First-principles data

| Crystal | Symmetry | Case | Functional | Remark | Result |
|---|---|---|---|---|---|
| the product complex of the gas-phase silylation Sc(MeCp)3 + SiH4 → Sc(MeCp)2(SiH3) + MeCpH | - | singlet; MeCpH: 1-methylcyclopentadiene | PW6B95-D3(BJ)//ωB97X-D3(BJ) | not checked against measurements | relative enthalpy at 298 K (vs. separated reactants) 49.9 kJ mol⁻¹ |
| step in which adsorbed MoO(OH)I₂ and adsorbed H react to give adsorbed MoOI₂ and adsorbed H₂O on Mo(321) | - | - | harmonic transition-state theory on optB88-vdW//rev-vdW-DF2 | the same calculation in rev-vdW-DF2 missed its lab check on barriers; a bond is so stretched that an adsorbate may be little more than its pieces; the path may rise further; the barrier may be far too high, as the path may not begin at the reactant's lowest pose; only an estimate, as no saddle converged | log10 k_fwd (s⁻¹ per site, unit coverages) at 200 °C -7.9; log10 k_fwd (s⁻¹ per site, unit coverages) at 300 °C -4.2; log10 k_fwd (s⁻¹ per site, unit coverages) at 400 °C -1.7; base-10 logarithm of the per-site reverse rate constant in s⁻¹ at 300 °C and unit coverages 5.7 |
| uncovered (0001) face of cobalt | - | Cl atom (in Cl2MoO; bonded to Mo) of reacted MoOCl4 (split into Cl2MoO (on Co) and 2 × Cl (on Co)), surface concentration Γ = 1.19 nm⁻² | r²SCAN ΔSCF on r²SCAN+rVV10 geometries | its lab check passed, but had no case like this; other products may be lower | binding energy Eb of the chlorine 2p3/2 level with respect to the Fermi energy after calibration to one experimental line 198.21 eV |
| gaseous SiF2Cl | - | name: chlorodifluorosilyl radical | ωB97X-D3(BJ) | - | net Hirshfeld charge on the Si atom 0.46 e; Hirshfeld atomic charge of each F -0.19 e; net Hirshfeld charge on the Cl atom -0.09 e; net Hirshfeld spin population at the Si site 0.74; spin population (Hirshfeld) of each fluorine atom 0.07; net Hirshfeld spin population at the Cl site 0.13 |
| S-decorated O vacancy near the interface of amorphous Al₂O₃ on amorphous InGaZnO₄ | - | z = 6.4 Å into amorphous InGaZnO₄, with z = 0 at interface 1 | HISS | one site in one model; the defect moves or rebonds away from this site; a lower structure may be missing; its depth differs with its charge; not checked against measurements | Eb(S) at constant q = +2 (vs. free S atom, Eb > 0 means bound) 1.63 eV; S binding energy with EF at the valence band edge of a-InGaZnO₄ (free-atom reference, positive = bound) 2.67 eV; binding energy of S relative to a free S atom (positive if bound), Fermi level at midgap of amorphous InGaZnO₄ 1.63 eV |
| HfZrO₄ | P1̄, triclinic | substitutional tungsten impurity at the zirconium site (WZr), alloy with ordered site occupancies | DD-RSH-CAM | - | ZPL energy for hole capture by the +1 charge state 3.38 eV; E_rel (h⁺ capture at q = +1) 0.99 eV; ⟨ħω⟩ (h⁺ capture, initial q = +1) 80 meV; S (Huang–Rhys, lower bound) for h⁺ capture at q = +1 12.3; crossing-point barrier for nonradiative multiphonon hole capture by the center in charge state +1 1.45 eV; emission peak energy for radiative hole capture in charge state +1 2.40 eV |
| amorphous Al2O3 with 7.2 OH per nm² | - | reaction [C2H5O]* + Mo(NtBu)2(NMe2)2 → NMe2* + [C2H5O]Mo(NtBu)2(NMe2) (Mo(NtBu)2(NMe2)2 = bis(tert-butylimido)bis(dimethylamido)molybdenum) at a full inhibitor layer of ethanol (bound by EtOH + OH* → C2H5O* + H2O; 5.4 per nm²), less one molecule per cell,, 1.11 nm² cell | rev-vdW-DF2//r²SCAN+rVV10 | not checked against measurements; from a constrained structure, not a true saddle; one patch of a glass that a learned potential made; the constraint may raise the top; the slab has a lower form | transition-state energy relative to the separated reactants 1.03 eV |
| gas-phase dissociative electron attachment e⁻ + GaEt2 → GaEt + C2H5⁻ | - | - | r²SCAN-D4//ωB97X-D3(BJ) | not checked against measurements | thermochemical reaction threshold ΔE(0 K) 1.69 eV |
| gaseous Si(GeH3)F3⁺ | - | doublet, cation of: trifluoro(germyl)silane | ωB97X-D3(BJ) | - | Si–Ge distance 2.700 angstrom; distance from central Si to ligand F 1.550 angstrom; narrowest F–Si–F angle 115 degrees; widest angle at silicon between two Si–F bonds 116 degrees; smallest F–Si–Ge bond angle 102 degrees; largest F–Si–Ge bond angle 103 degrees |
| gaseous NbF5(OH2) | - | - | PBE0-D3(BJ) | - | min. d(Nb-F) (central atom–ligand) 1.831 angstrom; longest niobium-fluorine distance from centre to ligand 1.875 angstrom; coordination bond length Nb-O, central atom to ligand 2.292 angstrom; IAO net atomic charge on the central niobium atom 2.17 e; Bader partial charge on the Nb centre 3.15 e |
| monoclinic HfO₂ | P2₁/c, monoclinic | substitutional tantalum impurity at the hafnium site (TaHf), μ_tot(q = 0) = 1 μB, μ_tot(q = -1) = 2 μB | r²SCAN | such energies were too low in their lab check | vertical optical transition energy for electron ionization at q = -1 0.97 eV |
| appearance of O⁺ from gaseous CoOBr₂ under electron impact (co-products: CoBr₂ + 2 e⁻) | - | - | B2GP-PLYP-D3(BJ)//ωB97X-D3(BJ) | not checked against measurements | thermochemical reaction threshold ΔE(0 K) 14.79 eV |